Task: estimate the PBE+U result for orthorhombic CrTl2F5 (space group Cmcm).
Answer: lattice constant a 9.383 Å, lattice constant b 8.951 Å and lattice constant c 7.813 Å

Q: What does GGA-PBEsol give for hexagonal Pt6Ge2Si (space group P-6)?
A: The lattice constant a is 6.660 Å, the lattice constant c is 3.506 Å, the density is 16.57 g/cm³ and the mean distance to the nearest neighbour is 2.462 Å.

Q: What does GGA-PBEsol give for a nanosheet of As4Se4BrClI2?
A: The lattice constant a is 3.818 Å, the lattice constant b is 9.823 Å, the mean distance to the nearest neighbour is 2.558 Å, the height between the outermost atoms is 6.963 Å, the shortest distance from Se to its first shell of neighbours is 2.420 Å and the longest distance from Se to its first shell of neighbours is 2.649 Å.

Task: estimate the r2SCAN meta-GGA result for HfNbN2 (space group Cm).
Answer: lattice constant a 16.36 Å, lattice constant b 3.141 Å, lattice constant c 5.505 Å, density 11.14 g/cm³, mean distance to the nearest neighbour 2.205 Å and β of the conventional cell 108.8 °

Task: estimate the GGA-PBEsol result for orthorhombic NbTa2VO8 (space group Cmmm) (under biaxial strain of -3% in the (010) plane).
Answer: lattice constant a 6.530 Å, lattice constant b 6.895 Å, lattice constant c 5.777 Å, density 8.092 g/cm³, mean distance to the nearest neighbour 1.969 Å and shortest distance from Ta to its first shell of neighbours 1.945 Å

Q: What does r2SCAN meta-GGA give for monoclinic LuYSi2O7 (space group C2/m) (under biaxial strain of -1.5% in the (100) plane)?
A: The lattice constant a is 10.58 Å, the lattice constant b is 8.778 Å, the lattice constant c is 6.727 Å, the density is 5.158 g/cm³, the mean distance to the nearest neighbour is 1.732 Å and the shortest distance from Y to its first shell of neighbours is 2.224 Å.

Task: estimate the GGA-PBEsol result for trigonal MgPb2S2Se (space group P-3m1) (under biaxial strain of +3% in the (0001) plane).
Answer: lattice constant a 4.154 Å, lattice constant c 9.804 Å, density 6.593 g/cm³, mean distance to the nearest neighbour 2.861 Å, shortest distance from Pb to its first shell of neighbours 2.973 Å and longest distance from Pb to its first shell of neighbours 3.018 Å

Q: What does GGA-PBEsol give for monoclinic Mo2WZrN4 (space group P2/m)?
A: The lattice constant a is 4.975 Å, the lattice constant b is 2.895 Å, the lattice constant c is 5.743 Å, the density is 10.50 g/cm³, the mean distance to the nearest neighbour is 2.169 Å and the β of the conventional cell is 90.02 °.